Simulation summary

Compound  Space group  Functional  Remark  E$_{f}$ [eV/atom]  experiment
Sr3Bi4  Fdd2  DFT-PBEsol  -  -0.74  -
SrPd2Ge2  I4/mmm  DFT-r2SCAN  -  -0.74  -
K4HgP2  R-3m  PET-OMAD-S (machine-learned potential)  -  -0.38  -
InGaSSe  P-6m2  PBE+D3(BJ)  -  -0.57  -
CoSi (cobalt monosilicide)  No. 225  rSCAN  -  0.31  CoSi (P213): formation enthalpy = -100 kJ/mol (298 K)
AlBP2  C2/m  rVV10  -  -0.24  -
Al$_{2}$TaNbO$_{8}$  No. 8  DFT-PBEsol  -  -2.95  -
MgZn3O4  P-43m  DFT-PBEsol  doubtful: it includes the strain energy of another functional's geometry  -1.78  -
PbWO5  Pc  DFT-PBE  -  -1.50  -
Bi2TiAlO6  R3  DFT (LDA)  doubtful: it includes the strain energy of another functional's geometry  -2.26  -
CoNi$_{3}$Ge$_{2}$Si$_{2}$  No. 6  DFT-r2SCAN  -  -0.35  -
TiSnSi$_{2}$O$_{8}$  No. 71  revTPSS  doubtful: it includes the strain energy of another functional's geometry  -2.46  -
Ba$_{3}$NBi  No. 194  DFT-PBE  -  -0.78  -
VSnSe4  P3m1  PBE+D3(BJ)  -  -0.43  -
Ag$_{2}$InAlO$_{4}$  No. 1  DFT (LDA)  -  -1.76  -
Pb2ZrTiO6  Amm2  DFT-r2SCAN  -  -2.68  -
HfSi$_{2}$N$_{3}$  No. 139  MACE-MPA-0 (machine-learned potential)  -  -0.42  -
trigonal W3ReS5Se3  P3m1  DFT (LDA)  doubtful: it includes the strain energy of another functional's geometry  -0.73  -
BaPbZr$_{2}$O$_{6}$  No. 123  DFT (LDA)  -  -3.34  -
TaRuCN  No. 156  DFT-PBEsol  -  -0.15  -
ordered ZnSe$_{0.5}$Te$_{0.5}$  No. 156  DFT-PBEsol  doubtful: it includes the strain energy of another functional's geometry  -0.49  -
CuTa  Pm-3m  DFT-r2SCAN  doubtful: it includes the strain energy of another functional's geometry  0.20  -
Au$_{5}$Cu$_{3}$Sn$_{8}$  No. 10  PET-MAD-S 1.6 (machine-learned potential)  -  -0.08  -
FeCoPtNi  Pmmm  DFT-r2SCAN  doubtful: it includes the strain energy of another functional's geometry  -0.22  -